Computed values

Co(EtCp)2 adsorbed on Si-terminated CoSi2(111)
functional: rev-vdW-DF2
maximum C–C bond distance in the adsorbate: 1.54 Å
max. Co-C bond length (adsorbate): 2.07 Å

O vacancy with added 2 F near the interface of orthorhombic Hf0.5Zr0.5O2(100) on amorphous SiO2, 0.3 Å into the orthorhombic Hf0.5Zr0.5O2 from interface 1
functional: DFT-HSE06
remark: one site in one model; shallow levels aren't counted; the defect moves or rebonds away from this site
stable charge q for E$_F$ at the VBM of orthorhombic Hf$_{0.5}$Zr$_{0.5}$O$_2$: 2 e
favored charge state at E$_F$ = E$_C$ of orthorhombic Hf$_{0.5}$Zr$_{0.5}$O$_2$: 0.00 e

pristine Ge(100) with tilted dimers in a p(2×2) arrangement, SiHCl3 adsorbed, 1.28 nm² cell
functional: transition-state theory on r2SCAN+rVV10
molecular desorption activation energy from the local Arrhenius slope at 250 °C: 0.37 eV
log10(A$_{des}$ / s⁻¹) for molecular desorption at 250 °C: 16.0
log10(k$_{des}$/s⁻¹) for molecular desorption at 150 °C: 11.5
log10(k$_{des}$/s⁻¹) for molecular desorption at 250 °C: 12.4
log10(k$_{des}$/s⁻¹) for molecular desorption at 350 °C: 12.9

gas-phase reaction Si(OtBu)4 + HF → SiF(OtBu)3 + tBuOH
functional: r2SCAN-D4//PBE0-D3(BJ)
remark: not checked against measurements
reaction enthalpy at 298 K: -38.6 kJ/mol

gas-phase reaction TiCl2(NH2)2 → TiCl(NH2)2 + Cl
functional: PBE0-D3(BJ)
bond dissociation enthalpy at 298 K: 408.2 kJ/mol
entropy of reaction, ΔS$_{rxn}$ (T = 298 K, P = 1 bar): 137 J/(mol K)

β-silicon nitride, tin substitutional on silicon, in its lowest form at each charge
functional: DFT-HSE06
remark: not checked against measurements
lowest principal value of the defect elastic dipole, q = -2, Fermi energy at the valence-band maximum (expansion positive): 8.3 eV
intermediate principal value of the elastic dipole tensor (positive = expansive) for charge state -2, Fermi level at the VBM: 9.7 eV
maximum eigenvalue of the elastic dipole tensor P$_{ij}$ for q = -2 and E$_F$ = E$_{VBM}$ (positive = expansive): 29.9 eV

monoclinic hafnium oxide [P2$_1$/c], iridium interstitial defect, net spin 0 μB at charge +3 and 1 μB at charge +2
functional: DFT-HSE06
remark: a lower electronic state was found; such values missed their lab check
structural relaxation energy of the q = +3 state from the atomic positions of the q = +2 state: 1.88 eV
S$_{HR}$ in charge state +3, from the geometry of charge state +2: 46
effective vibrational energy ħΩ of the charge +3 state along the +3/+2 configuration coordinate: 38 meV
structural relaxation energy of the q = +2 state from the atomic positions of the q = +3 state: 2.55 eV
S$_{HR}$ in charge state +2, from the geometry of charge state +3: 65
effective vibrational energy ħΩ of the charge +2 state along the +3/+2 configuration coordinate: 37 meV

amorphous InGaZnO4, O atom (bonded to 2 Ga and 1 Zn; 2.97 Å from the defect) at interstitial H (charge -1; as H on metal; nearest metals Zn at 1.7 Å, Ga at 1.7 Å, Ga at 3.1 Å, In at 3.4 Å and In at 3.4 Å)
functional: DFT-r2SCAN
remark: such values missed their lab check; a learned potential made the glass; usually not the lowest form at this charge; includes a lasting rearrangement of the glass
¹⁷O C_Q: 3.53 MHz
asymmetry parameter of the nuclear quadrupole interaction: 0.85

densified a-SiO$_2$, one CH4 molecule, at one cell's lowest site, centred 2.68 Å from the nearest atom of the undisturbed glass, closest contact H to O 2.35 Å, at rest
functional: r2SCAN+rVV10
remark: the glass is a bond-switching model
Bader charge q$_{mol}$ of the molecule: 0.00 e
max. bond length (molecule): 1.090 Å
largest single-atom displacement of the glass network: 0.21 Å
glass strain energy: 0.10 eV

dissociative ionization of gaseous YCl$_3$(CO) by electron impact to give YCl$_3$ + CO⁺ + 2 e⁻
functional: B2GP-PLYP-D3(BJ)//ωB97X-D3(BJ)
remark: not checked against measurements
0 K thermochemical threshold energy: 14.69 eV

Zr(OiPr)4 adsorbed on hydroxylated α-Al2O3(0001), with 15.3 bridging OH per nm², coverage 0.73 per nm², intact
functional: RPBE-D3//r2SCAN+rVV10
remark: not checked against measurements; counts from the monomer, though the vapour can be largely dimers
adsorbate binding energy E$_b$ (more negative = stronger binding): -2.02 eV

BaRh$_2$P$_2$ [I4/mmm], r2SCAN structure
functional: LAK
⟨v$_F$⟩: 4.94 ×10⁵ m/s